First-principles data

Within r²SCAN+U, KNiF6 (R-3m, rhombohedral) is found to have a max. atomic moment of 0.15 μ_B, a volume magnetization μ0M of 0.11 T, an absolute spin polarisation at the Fermi level of 100 % and an E(lowest non-FM order) − E(FM) of 23 meV per magnetic atom.